DFT results

| formula | space group | case | functional | result |
|---|---|---|---|---|
| Ba9Ge3N10 | P63/m | - | r2SCAN meta-GGA | ΔH_f -0.65 eV/atom |
| ZnAlMoO4 | R3m | (10-14) surface | r2SCAN meta-GGA | specific surface energy 1.45 J/m2 |
| Ag3Cd2ScSn12Te18 | P2/m | - | r2SCAN meta-GGA | calculated bandgap energy 0.00 eV |
| Zr7RhInSn | P4/mmm | - | DFT (PBEsol) | ΔH_f -0.42 eV/atom |